Calculated properties

| Crystal | Functional | Remark | Spin moment of Dy [μB] | expt. |
|---|---|---|---|---|
| hcp dysprosium | PBE+D3 | 4f moments left out | 0.00 | ordered moment = 9.5 μB (for Dy, same in ferromagnetic and helical states, neutron diffraction) |